Computed values

| Compound | Space group | System | Method | Remark | Result |
|---|---|---|---|---|---|
| pristine (111) facet of Cu | - | ordered monolayer of the phosphonic acid C18H39O3P (R-PO(OH)2 → RPO3H* + ½ H2, R = octadecyl) | rev-vdW-DF2 | not checked against measurements; a small difference, which magnifies errors | incremental reaction energy per added molecule (3.64 → 4.55 nm⁻², negative if exothermic) -2.7 eV; incremental reaction energy per added molecule (4.55 → 5.21 nm⁻², negative if exothermic) -2.9 eV |
| bare Si(100), with buckled dimers (p(2×2)) | - | N atom (bonded to 2 H and C, and to Si of the surface) of intact adsorbed aniline, coverage 0.85 per nm² | PBEsol ΔSCF on r2SCAN+rVV10 geometries | not checked against measurements | N 1s photoemission binding-energy shift ΔEb from the N site bonded to 2 H and C in an isolated aniline molecule 1.15 eV |
| clean Si0.25Ge0.75(001)-2×1 | - | band of the bend of SiH bonded to two Ge and Si (2 modes per cell) at the reacting site after the step Si2H6(g) → Si2H5* + H* (at the two atoms of one dimer (bare Si and bare Si)), simulation cell of 2.5 nm² | rev-vdW-DF2 | the product may have lower forms | harmonic band position averaged over modes with intensities as weights 580 cm^-1 |
| conversion of H2O2 and SiH(GeH3)(SiH3)2 to H2O and SiH(GeH3)(SiH3)(OSiH3) in an aqueous medium | - | 1 M undissociated species in pure water, implicit solvent only | PBE0-D3(BJ)/SMD//B3LYP-D4 | checked against only a few measurements | free-energy change ΔG from reactants to products at 25 °C -453.1 kJ mol⁻¹ |
| gas-phase dissociative ionization e⁻ + APTES → CH3CH2OSi(CH2CH2)(OCH2CH3)2⁺ + CH2NH2 + 2 e⁻ | - | parent molecule: (3-aminopropyl)triethoxysilane | r2SCAN-D4//ωB97X-D3(BJ) | not checked against measurements | thermodynamic threshold energy at 0 K 9.44 eV |
| a shorted capacitor of wurtzite Al0.67Sc0.33N (0001) between Pt(111) electrodes | - | 8 cation planes thick, ordered alloy with zigzag chains of the rarer cation, fcc Pt strained to fit the film, abrupt single-domain model, with Si in place of all the outermost cations at its top interface, polarized away from the top interface | r2SCAN+rVV10 | not checked against measurements | out-of-plane electric field in the film (negative when opposite to the polarization) 2.1 MV/cm |
| gas-phase reaction Ti(OMe)4 → TiH(OMe)3 + HCHO | - | - | transition-state theory on ωB97M-V//PBE0-D3(BJ) | not checked against measurements; the saddle lies below the separated products | log10 k∞ (s⁻¹) at 200 °C -12.1; log10 k∞ (s⁻¹) at 300 °C -7.5; log10 k∞ (s⁻¹) at 400 °C -4.3 |
| TiSi2 | Fddd, orthorhombic | unsupported (111) film with a thickness of 0.5 nm, made, a < b < c setting, 8 atomic planes, Si-terminated top and bottom, as-cut spacing of 0.28 Å to the next Si plane, 300 K, I ∥ [1-10] | r²SCAN | not checked against measurements; partly reconstructed from the ideal cut | G_ball/W 2.14 G₀/nm; ballistic conductance per unit cross-sectional area 0.334 ×10¹⁵ S/m²; ballistic conductance per unit area relative to bulk 0.537; σ/σ_bulk in the constant relaxation time approximation with τ = τ_bulk 0.273 |
| RuSi | Pm-3m | H trapped at a vacancy of Ru, H next to 1 Ru and 4 Si, including the vacancy's formation, H taken from H2 gas, removed Ru referred to the pure element | r2SCAN+rVV10 on rescaled r2SCAN geometries | not checked against measurements | solution energy without ZPE correction 2.93 eV; heat of solution with the ZPE correction calculated in r2SCAN 2.99 eV |
| non-crystalline InGaZnO4 | - | Ga atom (bonded to 4 O; 3.34 Å from the defect) at an O vacancy holding one H (charge -1; as H on metal; the missing O was bonded to 1 In, 1 Ga and 2 Zn; nearest metals Ga at 2.0 Å, In at 2.1 Å, Zn at 2.3 Å, Zn at 2.4 Å and In at 3.6 Å) | HSE06 on r2SCAN geometries | such values missed their lab check; a learned potential made the glass; it may ionize in a larger cell; metals trap two of the electrons, and in HSE06 such forms are almost never as stable as charge +1 | ⁷¹Ga QCC (C_Q) -18.1 MHz |
| gas-phase dissociative electron attachment e⁻ + SrMe2 → SrMe⁻ + CH3 | - | - | r2SCAN-D4//ωB97X-D3(BJ) | not checked against measurements | thermodynamic threshold energy at 0 K 1.05 eV |
| W_2/SiO2(101) (α-cristobalite, 4.9 NH2 nm⁻²) | - | adsorption only, no surface reaction | HSE06+D3(BJ)//r2SCAN+rVV10 | the same calculation in r2SCAN+rVV10 missed its lab check; rests on an intact structure that is metastable against reacting with the surface; the surface is metastable, as it has a lower form; the flat form isn't level | energy of the heaped or upright form less the flat-lying form -0.15 eV |